| formula | symmetry | system | method | remark | surface energy γ [J/m^2] |
|---|---|---|---|---|---|
| chalcopyrite MgSnSb₂ (110) surface | - | - | r2SCAN+rVV10 | - | 0.61 |
| Cu₈Ag (107) surface | No. 139 | - | r²SCAN | - | 1.50 |
| Ti₅VRh₆ (123) surface | No. 71 | - | LDA | - | 2.39 |
| NaTeF₅ (111) surface | No. 62 | - | r2SCAN+rVV10 | - | 0.30 |
| Zn₂GeSiP₄ (102) surface | No. 82 | - | r²SCAN | - | 0.98 |
| Ba2Ca2Bi3 | C2/m | (20-1) surface | r2SCAN+rVV10 | - | 0.59 |
| SrCaZn₂As₃ (20-1) surface | No. 12 | - | r²SCAN | - | 0.76 |
| Nb2CAs MAX phase | P63/mmc | (10-10) surface | r²SCAN | - | 1.78 |
| NbMnGe (11-21) surface | No. 189 | - | r²SCAN | - | 1.82 |
| BaTa₂Nb₂O₆ (001) surface | No. 123 | - | r²SCAN | - | 1.20 |
| α-WB | I41/amd | (112) surface | PBEsol | - | 2.71 |
| Cu₂SBr (110) surface | No. 122 | - | r2SCAN+rVV10 | - | 0.52 |
| Li3Sb17S27 | P1 | (-113) surface | r2SCAN+rVV10 | - | 0.34 |
| YSc₄O (110) surface | No. 63 | - | r²SCAN | - | 1.17 |
| Cu₇AuP₈N₁₆ (101) surface | No. 82 | - | r²SCAN | may be polar | 1.48 |
| PdBi₃ (310) surface | No. 204 | - | r²SCAN | - | 0.54 |
| CsCl-type ScRu (310) surface | - | - | r²SCAN | - | 2.20 |
| HfZr₄O (31-1) surface | No. 15 | - | r2SCAN+rVV10 | - | 2.24 |
| Na₂Ba₂Mg₁₅ (11-20) surface | No. 166 | - | r2SCAN+rVV10 | - | 0.72 |
| Ta₄MoFe (100) surface | No. 65 | - | r²SCAN | - | 2.89 |
| Er₂Ni₁₂Ge₇ (12-31) surface | No. 174 | ISPIN = 1 | r²SCAN | - | 1.57 |
| Ba3ZnO4 | R-3c | (0001) surface | r²SCAN | - | 0.53 |
| ScCo (111) surface | No. 221 | - | r²SCAN | - | 2.04 |
| Fe₄Rh₃ (11-1) surface | No. 12 | - | r²SCAN | - | 2.34 |